DFT results

[HSE06 on r2SCAN geometries] a-In–Ga–Zn–O with cation ratio In:Ga:Zn = 2:1:2, H atom (neighbours In at 1.91 Å (which has 4 O), In at 1.93 Å (5 O); nearest O at 2.64 and 2.80 Å) at an O vacancy holding one H (charge 0; as H on metal; the missing O was bonded to 3 In and 1 Ga; nearest metals Ga at 1.8 Å, In at 2.4 Å, In at 2.5 Å, In at 2.6 Å and Ga at 3.4 Å) (remark: not checked against measurements; a learned potential made the glass; it may ionize in a larger cell; this form is never the stable one in HSE06): isotropic ¹H HFCC = 84 MHz, ¹H HFCC (smallest-magnitude principal component) = 78.0 MHz, ¹H hyperfine coupling tensor principal component (intermediate in magnitude) = 80.0 MHz, ¹H HFCC (largest-magnitude principal component) = 93.0 MHz
[r2SCAN] a-In–Ga–Zn–O with cation ratio In:Ga:Zn = 1:3:2, H atom (neighbours Zn at 1.62 Å (which has 3 O), In at 2.17 Å (4 O); nearest O at 2.25 and 2.39 Å) at interstitial H (charge 0; as H on metal; nearest metals Zn at 1.6 Å, In at 2.2 Å, Ga at 2.5 Å, Ga at 3.1 Å and Ga at 3.2 Å) (remark: a learned potential made the glass; the structure isn't a minimum in HSE06; this form is never the stable one in HSE06): isotropic ¹H HFCC = 255 MHz, ¹H HFCC (smallest-magnitude principal component) = 254 MHz, ¹H hyperfine coupling tensor principal component (intermediate in magnitude) = 255 MHz, ¹H HFCC (largest-magnitude principal component) = 256 MHz
[HSE06 on r2SCAN geometries] low-density a-InGaZnO4 (ρ = 5.53 g/cm³), H atom (neighbours Zn at 1.60 Å (which has 2 O), In at 2.01 Å (5 O); nearest O at 2.81 and 2.82 Å) at an O vacancy holding one H (charge 0; as H on metal; the missing O was bonded to 2 In, 1 Ga and 1 Zn; nearest metals Zn at 1.6 Å, In at 2.1 Å, In at 2.7 Å, Ga at 3.2 Å and Zn at 3.5 Å) (remark: not checked against measurements; a learned potential made the glass; this form is never the stable one in HSE06): isotropic ¹H HFCC = 190 MHz, ¹H HFCC (smallest-magnitude principal component) = 185 MHz, ¹H hyperfine coupling tensor principal component (intermediate in magnitude) = 186 MHz, ¹H HFCC (largest-magnitude principal component) = 199 MHz
[r2SCAN] amorphous gallium-zinc oxide (2:1 Ga:Zn), H atom (neighbours Ga at 1.58 Å (which has 3 O), Zn at 1.92 Å (3 O); nearest O at 2.53 and 2.62 Å) at an O vacancy holding one H (charge 0; as H on metal; the missing O was bonded to 2 Ga and 1 Zn; nearest metals Ga at 1.9 Å, Ga at 2.0 Å, Zn at 2.1 Å, Ga at 2.6 Å and Zn at 3.1 Å) (remark: not checked against measurements; a learned potential made the glass; this form is never the stable one in HSE06): isotropic ¹H HFCC = 6.5 MHz, ¹H HFCC (smallest-magnitude principal component) = 5.5 MHz, ¹H hyperfine coupling tensor principal component (intermediate in magnitude) = 5.7 MHz, ¹H HFCC (largest-magnitude principal component) = 8.3 MHz
[LAK on r2SCAN geometries] a-In–Ga–Zn–O with cation ratio In:Ga:Zn = 3:1:2, H atom (neighbours Ga at 1.67 Å (which has 3 O), In at 2.09 Å (4 O), In at 2.43 Å (5 O); nearest O at 2.52 and 2.60 Å) at an O vacancy holding one H (charge 0; as H on metal; the missing O was bonded to 3 In and 1 Ga; nearest metals In at 2.0 Å, Ga at 2.1 Å, In at 2.2 Å, In at 2.3 Å and Zn at 3.2 Å) (remark: not checked against measurements; a learned potential made the glass; it may ionize in a larger cell; this form is never the stable one in HSE06): isotropic ¹H HFCC = 92 MHz, ¹H HFCC (smallest-magnitude principal component) = 86.0 MHz, ¹H hyperfine coupling tensor principal component (intermediate in magnitude) = 88.0 MHz, ¹H HFCC (largest-magnitude principal component) = 101 MHz
[HSE06 on r2SCAN geometries] amorphous indium-zinc oxide (1:2 In:Zn), H atom (neighbours Zn at 1.74 Å (which has 4 O), Zn at 1.79 Å (4 O), In at 2.30 Å (6 O); nearest O at 2.24 and 2.36 Å) with the most spin in its sphere at interstitial H (charge 0; as H on metal; nearest metals Zn at 1.7 Å, Zn at 1.8 Å, In at 2.3 Å, In at 2.7 Å and Zn at 3.5 Å) (remark: a learned potential made the glass; this form is never the stable one in HSE06): isotropic ¹H HFCC = 876 MHz, ¹H HFCC (smallest-magnitude principal component) = 874 MHz, ¹H hyperfine coupling tensor principal component (intermediate in magnitude) = 877 MHz, ¹H HFCC (largest-magnitude principal component) = 879 MHz
[LAK on r2SCAN geometries] amorphous indium-zinc oxide (1:3 In:Zn), H that isn't a hydroxyl's at interstitial H (charge 0; with a neutral H atom or a hole on O) (remark: a learned potential made the glass; such forms are almost never the stable ones; some sites aren't minima in HSE06; most sites ionize in HSE06): ¹H isotropic hyperfine coupling a_iso averaged over 11 sites = 735 MHz, lowest isotropic hyperfine constant of ¹H across 11 sites = 295 MHz, highest isotropic hyperfine constant a_iso of ¹H across 11 sites = 1071 MHz, spread (1 s.d.) of the isotropic hyperfine constant a_iso of ¹H among 11 sites = 190 MHz
[HSE06 on r2SCAN geometries] a-In–Ga–Zn–O with cation ratio In:Ga:Zn = 3:2:1, H atom (neighbours In at 2.02 Å (which has 5 O), In at 2.16 Å (5 O), In at 2.32 Å (4 O); nearest O at 2.53 and 2.81 Å) at an O vacancy holding one H (charge 0; as H on metal; the missing O was bonded to 3 In; nearest metals In at 2.0 Å, In at 2.3 Å, In at 2.5 Å, In at 3.0 Å and In at 3.5 Å) (remark: not checked against measurements; a learned potential made the glass; it may ionize in a larger cell; this form is never the stable one in HSE06): isotropic ¹H HFCC = 85 MHz, ¹H HFCC (smallest-magnitude principal component) = 80.0 MHz, ¹H hyperfine coupling tensor principal component (intermediate in magnitude) = 81.0 MHz, ¹H HFCC (largest-magnitude principal component) = 94.0 MHz
[LAK on r2SCAN geometries] amorphous In-Ga-Zn oxide (In:Ga:Zn = 1:3:6), H atom (neighbours Ga at 1.73 Å (which has 3 O), Zn at 1.73 Å (4 O); nearest O at 2.61 and 2.62 Å) at an O vacancy holding one H (charge 0; as H on metal; the missing O was bonded to 2 Ga and 1 Zn; nearest metals Ga at 1.8 Å, Zn at 2.0 Å, Ga at 2.4 Å, Zn at 2.5 Å and Zn at 3.1 Å) (remark: not checked against measurements; a learned potential made the glass; it may ionize in a larger cell; this form is never the stable one in HSE06): isotropic ¹H HFCC = 146 MHz, ¹H HFCC (smallest-magnitude principal component) = 141 MHz, ¹H hyperfine coupling tensor principal component (intermediate in magnitude) = 142 MHz, ¹H HFCC (largest-magnitude principal component) = 155 MHz
[HSE06 on r2SCAN geometries] amorphous In-Ga-Zn oxide (In:Ga:Zn = 4:2:3), H atom (neighbours Zn at 1.78 Å (which has 4 O); nearest O at 2.09 and 2.16 Å) with the most spin in its sphere at interstitial H (charge 0; as H on metal; nearest metals Zn at 1.8 Å, Ga at 2.6 Å, Zn at 2.8 Å, In at 2.8 Å and In at 3.1 Å) (remark: a learned potential made the glass; the structure isn't a minimum in HSE06; this form is never the stable one in HSE06): isotropic ¹H HFCC = 1035 MHz, ¹H HFCC (smallest-magnitude principal component) = 1031 MHz, ¹H hyperfine coupling tensor principal component (intermediate in magnitude) = 1036 MHz, ¹H HFCC (largest-magnitude principal component) = 1038 MHz
[r2SCAN] amorphous indium-gallium oxide (1:5 In:Ga), H that isn't a hydroxyl's at interstitial H (charge 0; with a neutral H atom or a hole on O) (remark: not checked against measurements; a learned potential made the glass; such forms are almost never the stable ones; most sites aren't minima in HSE06): ¹H isotropic hyperfine coupling a_iso averaged over 5 sites = 1233 MHz, lowest isotropic hyperfine constant of ¹H across 5 sites = 1114 MHz, highest isotropic hyperfine constant a_iso of ¹H across 5 sites = 1324 MHz, spread (1 s.d.) of the isotropic hyperfine constant a_iso of ¹H among 5 sites = 81 MHz
[HSE06 on r2SCAN geometries] amorphous gallium-zinc oxide (5:1 Ga:Zn), H atom (neighbours Ga at 1.68 Å (which has 4 O), Ga at 1.86 Å (3 O); nearest O at 2.48 and 2.60 Å) at an O vacancy holding one H (charge 0; as H on metal; the missing O was bonded to 3 Ga; nearest metals Ga at 1.5 Å, Ga at 1.8 Å, Ga at 2.1 Å, Ga at 3.2 Å and Ga at 3.7 Å) (remark: not checked against measurements; a learned potential made the glass; this form is never the stable one in HSE06): isotropic ¹H HFCC = 192 MHz, ¹H HFCC (smallest-magnitude principal component) = 184 MHz, ¹H hyperfine coupling tensor principal component (intermediate in magnitude) = 188 MHz, ¹H HFCC (largest-magnitude principal component) = 204 MHz
[LAK on r2SCAN geometries] amorphous indium-gallium oxide (1:1 In:Ga), H atom (neighbours In at 2.21 Å (which has 5 O); nearest O at 2.60 and 2.63 Å; H at 0.843 Å) at an O vacancy holding two H (charge +1; as H2; the missing O was bonded to 3 Ga; nearest metals Ga at 1.8 Å, Ga at 2.2 Å, Ga at 2.3 Å, Ga at 3.3 Å and In at 3.4 Å) (remark: not checked against measurements; a learned potential made the glass; it may ionize in a larger cell; this form is never the stable one in HSE06): isotropic ¹H HFCC = 186 MHz, ¹H HFCC (smallest-magnitude principal component) = 178 MHz, ¹H hyperfine coupling tensor principal component (intermediate in magnitude) = 179 MHz, ¹H HFCC (largest-magnitude principal component) = 202 MHz
[HSE06 on r2SCAN geometries] a-In–Ga–Zn–O with cation ratio In:Ga:Zn = 1:1:4, H atom (neighbours Zn at 1.71 Å (which has 3 O), In at 1.98 Å (5 O); nearest O at 2.46 and 2.57 Å) at interstitial H (charge 0; as H on metal; nearest metals Zn at 1.7 Å, In at 2.0 Å, Zn at 2.7 Å, In at 2.8 Å and Zn at 3.2 Å) (remark: a learned potential made the glass; the structure isn't a minimum in HSE06; this form is never the stable one in HSE06): isotropic ¹H HFCC = 621 MHz, ¹H HFCC (smallest-magnitude principal component) = 619 MHz, ¹H hyperfine coupling tensor principal component (intermediate in magnitude) = 621 MHz, ¹H HFCC (largest-magnitude principal component) = 622 MHz
[r2SCAN] a-In–Ga–Zn–O with cation ratio In:Ga:Zn = 1:1:2, H atom (neighbours Zn at 1.64 Å (which has 3 O), Zn at 1.84 Å (4 O); nearest O at 2.31 and 2.56 Å) at an O vacancy holding one H (charge 0; as H on metal; the missing O was bonded to 1 In, 1 Ga and 2 Zn; nearest metals In at 2.0 Å, In at 2.0 Å, Zn at 2.1 Å, Ga at 2.6 Å and Zn at 3.3 Å) (remark: not checked against measurements; a learned potential made the glass; it may ionize in a larger cell; this form is never the stable one in HSE06): isotropic ¹H HFCC = 15.1 MHz, ¹H HFCC (smallest-magnitude principal component) = 14.3 MHz, ¹H hyperfine coupling tensor principal component (intermediate in magnitude) = 14.7 MHz, ¹H HFCC (largest-magnitude principal component) = 16.4 MHz
[HSE06 on r2SCAN geometries] amorphous indium-zinc oxide (2:1 In:Zn), H atom (neighbours In at 1.86 Å (which has 4 O), In at 1.92 Å (5 O); nearest O at 2.62 and 2.68 Å; H at 2.18 Å) at an O vacancy holding two H (charge +1; as two H on metals; the missing O was bonded to 2 In and 2 Zn; nearest metals Zn at 2.1 Å, In at 2.3 Å, In at 2.5 Å, In at 3.0 Å and Zn at 3.3 Å) (remark: a learned potential made the glass; the structure isn't a minimum in HSE06; this form is never the stable one in HSE06): isotropic ¹H HFCC = 292 MHz, ¹H HFCC (smallest-magnitude principal component) = 291 MHz, ¹H hyperfine coupling tensor principal component (intermediate in magnitude) = 292 MHz, ¹H HFCC (largest-magnitude principal component) = 293 MHz